We ran PBEsol on a (112̄0) slab of Ba₂N (dibarium nitride) [#166] (d_slab = 5.9 Å) and found that its nearest-neighbor distance averaged over all atoms is 2.488 Å, its film thickness (nucleus to nucleus) is 4.169 Å and its closest atom–atom distance is 2.420 Å.
We ran r2SCAN on the (010) surface of YTaN2 [Pnma] (6.4 Å film) and found that its nearest-neighbor distance averaged over all atoms is 2.101 Å, its film thickness (nucleus to nucleus) is 4.842 Å and its closest atom–atom distance is 1.951 Å.
When a (112̄0)-oriented Pt₂AuZn₇ surface [#156] (d_slab = 6.4 Å) is calculated with r2SCAN, the nearest-neighbor distance averaged over all atoms is 2.533 Å, the film thickness (nucleus to nucleus) is 4.937 Å and the closest atom–atom distance is 2.479 Å.
We ran PBEsol on a (0001)-oriented face-centered cubic gold surface (d_slab = 9.8 Å) and found that its nearest-neighbor distance averaged over all atoms is 2.874 Å, its film thickness (nucleus to nucleus) is 7.060 Å and its closest atom–atom distance is 2.864 Å.
We ran r2SCAN on a (100)-oriented Ti₅WGe₂Si₂ surface [#65] (d_slab = 5.3 Å) and found that its nearest-neighbor distance averaged over all atoms is 2.597 Å, its film thickness (nucleus to nucleus) is 4.084 Å and its closest atom–atom distance is 2.520 Å.
When a (101̄0)-oriented Nb₆FeAs₂ surface [#189] (d_slab = 12.2 Å) is calculated with r2SCAN, the nearest-neighbor distance averaged over all atoms is 2.565 Å, the film thickness (nucleus to nucleus) is 10.37 Å and the closest atom–atom distance is 2.353 Å.
When the (010) surface of BeCuGaSe3 [Cm] (7.7 Å film) is calculated with HSE06, the nearest-neighbor distance averaged over all atoms is 2.258 Å, the film thickness (nucleus to nucleus) is 6.343 Å and the closest atom–atom distance is 2.154 Å.
When a (110) slab of Mg₃BN₃ (magnesium boron nitride) [#123] (d_slab = 8.7 Å) is calculated with HSE06, the nearest-neighbor distance averaged over all atoms is 1.740 Å, the film thickness (nucleus to nucleus) is 6.668 Å and the closest atom–atom distance is 1.338 Å.
When the (010) surface of InAl4As3Sb2 [Imm2] (8.4 Å film) is calculated with HSE06, the nearest-neighbor distance averaged over all atoms is 2.527 Å, the film thickness (nucleus to nucleus) is 7.131 Å and the closest atom–atom distance is 2.422 Å.
When a (001)-oriented PdCuSn surface [#139] (d_slab = 13.5 Å) is calculated with r2SCAN, the nearest-neighbor distance averaged over all atoms is 2.665 Å, the film thickness (nucleus to nucleus) is 11.05 Å and the closest atom–atom distance is 2.623 Å.
When a (112̄0)-oriented Sc₄InGeC₂ surface [#187] (d_slab = 6.6 Å) is calculated with r2SCAN, the nearest-neighbor distance averaged over all atoms is 2.302 Å, the film thickness (nucleus to nucleus) is 4.834 Å and the closest atom–atom distance is 2.117 Å.
When a (100)-oriented RbK₂OsO₄ surface [#119] (d_slab = 6.3 Å) is calculated with r2SCAN, the nearest-neighbor distance averaged over all atoms is 2.142 Å, the film thickness (nucleus to nucleus) is 4.913 Å and the closest atom–atom distance is 1.789 Å.